Calculated properties

r²SCAN+rVV10 run on LiCaBiCl6 (P-31c) finished: distance to the next valence band = 0.00 eV
r²SCAN+rVV10 run on HgGeS (P3m1) finished: distance to the next valence band = 1.42 eV
r²SCAN+rVV10 run on ZrRuI6 (P31m) finished: distance to the next valence band = 0.00 eV
r2SCAN meta-GGA run on LaAgOSe (P4/nmm) finished: distance to the next valence band = 0.00 eV
r²SCAN+rVV10 run on AsOF (P21/c) finished: distance to the next valence band = 0.14 eV
r²SCAN+rVV10 run on Sb2TeSe2 (R-3m) finished: distance to the next valence band = 0.72 eV
r2SCAN meta-GGA run on NaCaTlSn (F-43m) finished: distance to the next valence band = 0.37 eV
r2SCAN meta-GGA run on MgNb2Rh3Bi3 (Cc) finished: distance to the next valence band = 0.03 eV
r²SCAN+rVV10 run on Ba2MgAs2 (Ibam) finished: distance to the next valence band = 0.21 eV
r2SCAN meta-GGA run on RbVO2(IO3)2 (P-1) finished: distance to the next valence band = 0.03 eV
r²SCAN+rVV10 run on KAlSb4 (Pnma) finished: distance to the next valence band = 0.00 eV
r2SCAN meta-GGA run on Ca2RuH6 (Fm-3m) finished: distance to the next valence band = 0.00 eV
r2SCAN meta-GGA run on K3TlCr2O8 (P-3m1) finished: distance to the next valence band = 0.58 eV
r2SCAN meta-GGA run on Mg3Mo2O8(OH)2 (P21/c) finished: distance to the next valence band = 0.00 eV
r2SCAN meta-GGA run on Cs4Mg2PbSn (Amm2) finished: distance to the next valence band = 0.11 eV
r²SCAN+rVV10 run on K2BeCl4 (P21/m) finished: distance to the next valence band = 0.00 eV
r²SCAN+rVV10 run on SrGa2Br6 (R3) finished: distance to the next valence band = 0.95 eV
r2SCAN meta-GGA run on Ca3SiO4Br2 (P-1) finished: distance to the next valence band = 0.01 eV
r²SCAN+rVV10 run on BaTbAgS3 (C2/m) finished: distance to the next valence band = 0.47 eV
r²SCAN+rVV10 run on K8SnSb4 (Fd-3m) finished: distance to the next valence band = 0.00 eV
r2SCAN meta-GGA run on Li3Tb2ErSe6 (C2/m) finished: distance to the next valence band = 0.01 eV
r²SCAN+rVV10 run on In2Te2Se (Cc) finished: distance to the next valence band = 0.01 eV
r²SCAN+rVV10 run on RbBaYCl6 (P-31c) finished: distance to the next valence band = 0.00 eV
r²SCAN+rVV10 run on lead selenide (PbSe) (P63/mmc) finished: distance to the next valence band = 0.87 eV
r2SCAN meta-GGA run on K5Na(S2O6)2Cl2 (P4/mnc) finished: distance to the next valence band = 0.00 eV
r²SCAN+rVV10 run on C14H14IN3O2 (P-1) finished: distance to the next valence band = 0.23 eV
r2SCAN meta-GGA run on CaPr2B10O19 (C2) finished: distance to the next valence band = 0.00 eV
r2SCAN meta-GGA run on KBeAcF6 (P21/m) finished: distance to the next valence band = 0.00 eV
r²SCAN+rVV10 run on BaSe3 (Cmcm) finished: distance to the next valence band = 1.06 eV
r2SCAN meta-GGA run on FER-type zeolite silica (Immm) finished: distance to the next valence band = 0.00 eV
r2SCAN meta-GGA run on thortveitite-type scandium pyrogermanate (C2/m) finished: distance to the next valence band = 0.05 eV
r²SCAN+rVV10 run on YIn2GaBr6 (R3) finished: distance to the next valence band = 0.17 eV